First-principles data

| Compound | Space group | Case | Functional | Remark | Result |
|---|---|---|---|---|---|
| MgRh2Al | P4/mmm | neutral magnesium antisite on the aluminum site (Mg_{Al}), vs. pure elements, 32 atoms/cell | r²SCAN+rVV10 | doubtful: it includes the strain energy of another functional's geometry | formation enthalpy 1.61 eV |
| InAu2SnBi | C2/m | - | PET-OMAD-S (machine-learned potential) | - | cell volume per atom 24.4 Å³ per atom |
| ordered Zr0.25Ti0.75Pd3 | P-3m1 | - | EAM (force field) | - | K0 142 GPa |
| indium monobismuthide | - | (010) slab, thickness ≈ 8 Å, indices referred to the ordered cell, Al substituted for the outermost In | PBEsol | - | mean distance to the closest neighbouring atom 3.060 angstrom; thickness t measured between outermost atomic centres 5.332 angstrom; nearest-neighbour distance from a substitution site to the rest of the slab 3.007 angstrom |
| RuTlF6 | R-3 | lead-on-ruthenium substitution (Pb_{Ru}), 1/4 substitution | rev-vdW-DF2 | - | calculated largest gap near EF 0.375 eV; calculated energy separation between the highest filled and lowest empty states 0.000 eV |
| Ti2TaZn6 | P6/mmm | - | r²SCAN+SOC | - | electronic density of states near the Fermi level (within about 0.2 eV) 0.643 states/eV per atom |
| Hf3Ta2Ge3 | P63/mcm | neutral neon interstitial (Ne_{i}), vs. pure elements, 32 atoms/cell | r²SCAN | - | formation enthalpy 4.15 eV |
| Fe3NiSi4 | R3 | neutral nickel-site vacancy (V_{Ni}), supercell size: 32 atoms | r²SCAN | - | electronic density of states near the Fermi level (within about 0.4 eV) 0.382 states/eV per atom; spin polarisation in the vicinity of the Fermi level -19.02 %; net spin magnetisation per cell 8.2 Bohr magnetons; largest atomic spin magnetic moment 1.564 Bohr magnetons |